Calculated properties

## Cd3ZnSeTe3 (R3m)
PET-MAD-S 1.6 (machine-learned potential) results
lowest optical phonon at the zone centre (negative if imaginary): 19.48 cm⁻¹

## theta-tantalum(III) nitride, +3.6% uniaxial strain parallel to [0001]
PET-OMat-S (machine-learned potential) results
lowest optical phonon at the zone centre (negative if imaginary): 479.9 cm⁻¹

## FeMnCuNi (Pmmm)
MACE-MPA-0 (machine-learned potential) results
remark: not the ground state
lowest optical phonon at the zone centre (negative if imaginary): 176.6 cm⁻¹

## AgZnSi (P-6m2, no. 187)
PET-MAD-S 1.6 (machine-learned potential) results
lowest optical phonon at the zone centre (negative if imaginary): -30.30 cm⁻¹

## CoRuSi2 (P4mm, no. 99)
PET-OMat-S (machine-learned potential) results
lowest optical phonon at the zone centre (negative if imaginary): 148.5 cm⁻¹

## Si2CO6 (C222, no. 21)
SevenNet-l3i5 (machine-learned potential) results
lowest optical phonon at the zone centre (negative if imaginary): -132.8 cm⁻¹

## Pb7S5Te2 (C2/m, no. 12)
PBEsol results
lowest optical phonon at the zone centre (negative if imaginary): 21.67 cm⁻¹

## MgAgCd2 (Fm-3m, no. 225)
PBE results
lowest optical phonon at the zone centre (negative if imaginary): 92.05 cm⁻¹

## IrCuAl2 (P4mm, no. 99)
PET-OMat-S (machine-learned potential) results
lowest optical phonon at the zone centre (negative if imaginary): 124.1 cm⁻¹

## SbNbO4 (Cmmm, no. 65), P = 12 GPa
PBEsol results
remark: doubtful
lowest optical phonon at the zone centre (negative if imaginary): -134.8 cm⁻¹

## TiS2 (Fd-3m), on the lattice of SnS2
PBEsol results
lowest optical phonon at the zone centre (negative if imaginary): -157.8 cm⁻¹

## WReO6 (P4/mmm, no. 123)
PET-OMAD-S (machine-learned potential) results
lowest optical phonon at the zone centre (negative if imaginary): 47.52 cm⁻¹